DFT results

- orthorhombic GaNi2Zr2 (Cmmm): GGA-PBEsol lowest optical phonon at the zone centre (negative if imaginary) 102.2 cm⁻¹